Within r2SCAN+rVV10, SbTe2Se6 in C2/m is found to have a width of the photon-energy range with hyperbolic dispersion of 0.00 eV and an average interband ε₂ between 800 and 2500 nm of 8.1.
Within r2SCAN+U shifted to the HSE06 gap, Ra3Nb2VO9 in P-3m1 is found to have a calculated excess of the optical onset over the energy gap of 0.34 eV, a lowest photon energy with direct absorption coefficient α_dir ≥ 10 μm⁻¹ of 2.21 eV, a 589 nm absorption coefficient due to k-conserving transitions of 1.6 per μm and an ideal solar conversion efficiency of a 0.5 micron thick PV cell without phonon-assisted absorption of 17.4 %.
Ag4AuBi in Pmma was studied in DFT (r2SCAN), where its reflectance at 450 nm equals 69 %, its reflectance at 550 nm equals 70 %, its reflectance at 633 nm equals 71 % and its reflectance at 650 nm equals 71 %.
CoCu in P3m1 was studied in DFT (r2SCAN), where its average partial charge on cobalt by Bader partitioning equals 0.02 e and its average partial charge on copper by Bader partitioning equals -0.02 e.
Within DFT (r2SCAN), Sc5Pt4Si6 in Immm is found to have a shear modulus of elasticity of 83.4 GPa, a Young's modulus of 210 GPa, a Poisson's ratio σ of 0.26, a crystallographic density Dx of 7.85 g/cc, a bulk modulus (K) of 143 GPa and an A^U of 0.13.
Within DFT (r2SCAN), HoFe4Al8 in I4/mmm is found to have a net non-4f magnetic moment of 7 μB per formula unit, a magnetization excluding 4f moments of 0.43 T and a percentage spin polarisation at EF without 4f moments of -45.
Rb3K(SeO3)2 in P-3m1 was studied in hybrid DFT (HSE06), where its calculated lowest direct bandgap equals 5.86 eV and its calculated SOC-corrected band gap equals 5.65 eV.
Within r2SCAN+rVV10 shifted to the HSE06 gap, KLiCuBr4 in P-1 is found to have a refractive index extrapolated to infinite wavelength of 1.87, a high-frequency dielectric constant of 3.50, a RI at 589 nm of 2.36, an optical birefringence (λ → ∞) of 0.238, a 589 nm birefringence of 0.919 and a lowest photon energy with direct absorption coefficient α_dir ≥ 1 μm⁻¹ of 2.09 eV.
Within DFT (r2SCAN), Ba3AgAu3 in Imm2 is found to have a Ba 5p electron count per atom (filled states) of 6.0, an occupied Ba 5p band center relative to the Fermi level of -14.24 eV, an Ag 4d electron count per atom (filled states) of 9.9, an occupied Ag 4d band center relative to the Fermi level of -4.96 eV, an Au 5d electron count per atom (filled states) of 9.8 and an occupied Au 5d band center relative to the Fermi level of -4.50 eV.
Within r2SCAN+rVV10, CsAmSe2 in R-3m is found to have a calculated insulating-spin bandgap of 2.92 eV.
K2Os3WO12 in Cm was studied in r2SCAN shifted to the HSE06 gap, where its refractive index extrapolated to infinite wavelength equals 3.66, its high-frequency dielectric constant equals 13.4, its RI at 589 nm equals 2.12, its optical birefringence (λ → ∞) equals 1.619, its 589 nm birefringence equals 0.528 and its lowest photon energy with direct absorption coefficient α_dir ≥ 1 μm⁻¹ equals 0.83 eV.
Ba2Ge2Bi in P4/mbm was studied in r2SCAN+rVV10, where its unscreened plasma energy of the conduction electrons equals 2.91 eV, its lowest bare plasma energy over all polarisations equals 2.79 eV, its energy of the lowest-lying plasmon equals 11.54 eV, its negative of the ratio of the real to the imaginary part of the permittivity at 633 nm equals 0.09, its solar-weighted absorptance of an optically thick sample equals 49 % and its T_vis of a 10 nm film equals 29 %.
Ni5SiS2 in I4/mmm was studied in r2SCAN+rVV10, where its free-carrier plasma frequency equals 3.01 eV, its root-mean-square Fermi velocity equals 3.50 ×10⁵ m/s, its ρ0 × λ equals 20.0 ×10⁻¹⁶ Ω m², its lowest plasma frequency ωp equals 0.77 eV, its max. plasma freq. equals 3.64 eV and its ρλ product along the best axis equals 13.7 ×10⁻¹⁶ Ω m².
RbBiBr4 in C2/c was studied in r2SCAN+rVV10 shifted to the HSE06 gap, where its refractive index extrapolated to infinite wavelength equals 1.98, its high-frequency dielectric constant equals 3.92, its RI at 589 nm equals 2.07, its optical birefringence (λ → ∞) equals 0.049, its 589 nm birefringence equals 0.049 and its V-number equals 14.
Within DFT (r2SCAN), Ca3Cu7Zn2 in R-3m is found to have an E_form of -0.15 eV/atom.
Ba2RhPtBi4 in Amm2 was studied in r2SCAN+rVV10, where its width of the photon-energy range with hyperbolic dispersion equals 0.00 eV and its average interband ε₂ between 800 and 2500 nm equals 27.
UI3Cl in C2/m was studied in r2SCAN+rVV10, where its U 6d electron count per atom (filled states) equals 2.3, its U 5f electron count per atom (filled states) equals 2.9, its U 5f-band center vs. VBM (occupied states) equals -0.64 eV, its I 5p electron count per atom (filled states) equals 5.1, its I 5p-band center vs. VBM (occupied states) equals -1.93 eV and its Cl 3p electron count per atom (filled states) equals 5.2.
orthorhombic CsPbCl3 in Pnma was studied in r2SCAN shifted to the HSE06 gap + SOC, where its na(589 nm) equals 2.13, its n (E ∥ b, λ = 589 nm) equals 2.16 and its index of refraction for c-polarized light (589 nm) equals 2.12.
Within r2SCAN shifted to the HSE06 gap, NaEuP3O9 in P-1 is found to have a real part of the refractive index at 589 nm with the electric field 29° off the a axis of 1.58, a RI at 589 nm (34° from the c axis) of 1.60 and a refractive index for 589 nm light polarised at an angle of 35° to the b-axis of 1.61.
Cs2RbAs in P6_3/mmc was studied in r2SCAN+rVV10, where its volume equals 44.8 Å^3/atom.
Within DFT (r2SCAN), Sr2CaPd9 in R-3m is found to have a volume of 19.0 Å^3/atom.
Zr2Cr3Fe in Amm2 was studied in DFT (r2SCAN), where its average partial charge on zirconium by Bader partitioning equals 1.17 e, its average partial charge on chromium by Bader partitioning equals -0.47 e and its average partial charge on iron by Bader partitioning equals -0.93 e.
Within DFT (r2SCAN), AuRu(SO4)2 in P-1 is found to have a mean-field transition temperature TMF of 80 K, a Weiss constant θ of -84 K, a bandwidth of spin-wave excitations of 42 meV and a maximum spin-wave velocity of 33 km s⁻¹.
Within DFT (r2SCAN), V6MoFe in Cmmm is found to have a volume of 13.1 Å^3/atom.
CuF3 (copper(III) fluoride) in C2/m was studied in r2SCAN+rVV10, where its me* along a equals 6.1 m₀ and its effective mass of electrons along the crystallographic b axis equals 6.5 m₀.
Within DFT (r2SCAN), YNi4Cd in F-43m is found to have an interband ε2 at 3 eV of 9.4 and an interband ε2 at 5 eV of 8.0.
Dy4Ni2InGe4 in C2/m was studied in DFT (r2SCAN), where its C44 equals 73.9 GPa, its C55 equals 51.3 GPa, its C66 equals 71.6 GPa, its C15 equals -13.6 GPa, its C25 equals 7.2 GPa and its C35 equals 3.1 GPa.
Rb2AgPdF6 in Fm-3m was studied in DFT (r2SCAN), where its density of states at the Fermi energy equals 0.14 per eV per atom.
UB4 (uranium tetraboride) in P4/mbm was studied in DFT (r2SCAN), where its average partial charge on uranium by Bader partitioning equals 1.69 e and its average partial charge on boron by Bader partitioning equals -0.42 e.
Within DFT (r2SCAN), Zr2Sb in Pnma is found to have an average partial charge on zirconium by Bader partitioning of 0.90 e and an average partial charge on antimony by Bader partitioning of -1.81 e.
CsCr5Se8 in C2/m was studied in DFT (r2SCAN), where its volume equals 22.4 Å^3/atom.
Ba3RhZn3 in C2/m was studied in DFT (r2SCAN), where its ρ × λ (worst axis) equals 48.4 ×10⁻¹⁶ Ω m².